Calculated properties

Q: What does r2SCAN meta-GGA give for the recoil ejection of H from the surface of slab of Si$_{0.5}$Ge$_{0.5}$(100)-(2×1) with each dimer atom capped by a single H and HF subsequently added at an areal density of 2.4 nm⁻² (PKA: H with 1 H–Ge bond to the surface, depth from topmost atom: 1.66 Å, direction: outward normal, cell: 1.22 nm², temperature: 0 K)?
A: The hydrogen–germanium bond length to the surface before the kick is 1.54 angstrom and the initial Bader charge of the H recoil atom is -0.26 e.